Calculated properties

| crystal | symmetry | system | method | remark | result |
|---|---|---|---|---|---|
| t-ZrO2:La (P42/nmc) with 12.5% La on the cation sublattice and 3.12% charge-compensating V_O on the O sublattice | - | epitaxially strained to the (111) plane of the polar phase at +2% biaxial strain, in its own lowest-energy orientation, single Zr28La4O62 SQS | r2SCAN+rVV10 | the tetragonal cell is distorted, and is tetragonal only on average | mass per unit volume 5.973 g cm⁻³; ω_eff of the polar phonons 238 cm^-1 |
| 1T-HfS2 | P-3m1 | Ge on Hf's site | HSE06 | - | lowest stable charge state -2 e |
| non-polar Pbcn phase of HfO2 with 12.5% of the cations replaced by Lu and 12.5% by Nb | - | fully relaxed, single Hf24Lu4Nb4O64 SQS | r²SCAN | not checked against measurements | relative energy (polar Pca2_1 phase = 0) 8.1 meV per formula unit |
| shorted FeCAP made of (111)-oriented Pca21 Hf0.5Zr0.5O2 and (0001)-oriented, nitrogen-terminated MoN electrodes | - | 6 cation planes thick, ordered alloy, NiAs-type MoN strained to fit the film, abrupt single-domain model, polarization counted from cubic fluorite, at the interface that the polarization points toward | r2SCAN+rVV10 | not checked against measurements; the electrode is strained by up to 5.4%; an electrode reconstructed | N_contacts/A for O(film)–N(electrode) 4.4 per nm²; smallest interatomic separation between film-side O and electrode-side N 1.35 Å; average O(film)–N(electrode) contact distance 1.36 Å; N_contacts/A for Hf(film)–N(electrode) 4.4 per nm²; smallest interatomic separation between film-side Hf and electrode-side N 2.26 Å; average Hf(film)–N(electrode) contact distance 2.30 Å |